Calculated properties

formula	symmetry	method	refractive index at long wavelengths	electronic permittivity	refractive index at 589 nm	birefringence at long wavelengths	birefringence at 589 nm	onset of direct absorption at 1 per μm [eV]
Sr₂Mn₂O₅	Ima2, No. 46	r2SCAN+U shifted to the HSE06 gap	2.13	4.54	2.46	0.090	0.332	2.16